We ran r²SCAN+U on Sr$_2$Co(BO$_3$)$_2$ (C2/m, No. 12) (temperature: 600 K) and found that its median mean free path Λ of thermal energy carriers is 5.8 nm, its median speed of heat-carrying phonons is 2.8 km s⁻¹ and its median phonon lifetime (heat-carrying modes) is 1.9 ps.
We ran r²SCAN+rVV10 on MnSbSe2Br (Pnma) (at 300 K) and found that its median mean free path Λ of thermal energy carriers is 15 nm, its median speed of heat-carrying phonons is 1.7 km s⁻¹ and its median phonon lifetime (heat-carrying modes) is 9.5 ps.
When MgV$_2$O$_6$ (C2/c, No. 15) (temperature: 600 K) is calculated with r2SCAN meta-GGA, the median mean free path Λ of thermal energy carriers is 1.8 nm, the median speed of heat-carrying phonons is 2.9 km s⁻¹ and the median phonon lifetime (heat-carrying modes) is 0.68 ps.
We ran r2SCAN meta-GGA on BaSr3Sn2 (Pmc21) (at 300 K) and found that its median mean free path Λ of thermal energy carriers is 13 nm, its median speed of heat-carrying phonons is 1.6 km s⁻¹ and its median phonon lifetime (heat-carrying modes) is 7.7 ps.
We ran r²SCAN+rVV10 on BaYAgSe$_2$S (Cmcm, No. 63) (temperature: 300 K) and found that its median mean free path Λ of thermal energy carriers is 30 nm, its median speed of heat-carrying phonons is 2.0 km s⁻¹ and its median phonon lifetime (heat-carrying modes) is 14 ps.
When ScAlCr$_2$O$_6$ (R3, No. 146) (temperature: 600 K) is calculated with r²SCAN+U, the median mean free path Λ of thermal energy carriers is 26 nm, the median speed of heat-carrying phonons is 4.7 km s⁻¹ and the median phonon lifetime (heat-carrying modes) is 5.0 ps.
We ran r²SCAN+U on FeTi4(PO4)6 (P-1) (at 300 K) and found that its median mean free path Λ of thermal energy carriers is 13 nm, its median speed of heat-carrying phonons is 3.3 km s⁻¹ and its median phonon lifetime (heat-carrying modes) is 3.5 ps.
When Sr$_4$CoNbO$_8$ (Cmmm, No. 65) (temperature: 300 K) is calculated with r²SCAN+U, the median mean free path Λ of thermal energy carriers is 55 nm, the median speed of heat-carrying phonons is 3.4 km s⁻¹ and the median phonon lifetime (heat-carrying modes) is 14 ps.
When NASICON-type BaTi$_4$(PO$_4$)$_6$ (temperature: 600 K) is calculated with r2SCAN meta-GGA, the median mean free path Λ of thermal energy carriers is 0.99 nm, the median speed of heat-carrying phonons is 2.0 km s⁻¹ and the median phonon lifetime (heat-carrying modes) is 0.52 ps.
We ran r²SCAN+rVV10 on CrSb$_2$S$_6$ (C2/m, No. 12) (temperature: 600 K) and found that its median mean free path Λ of thermal energy carriers is 25 nm, its median speed of heat-carrying phonons is 2.7 km s⁻¹ and its median phonon lifetime (heat-carrying modes) is 7.8 ps.
When the dysprosium copper tin selenide Dy3CuSnSe7 (P63) (at 600 K) is calculated with r2SCAN meta-GGA, the median mean free path Λ of thermal energy carriers is 5.3 nm, the median speed of heat-carrying phonons is 1.6 km s⁻¹ and the median phonon lifetime (heat-carrying modes) is 3.3 ps.
We ran r2SCAN meta-GGA on GdNiSb (F$\bar{4}$3m, No. 216) (temperature: 600 K) and found that its median mean free path Λ of thermal energy carriers is 11 nm, its median speed of heat-carrying phonons is 2.4 km s⁻¹ and its median phonon lifetime (heat-carrying modes) is 4.6 ps.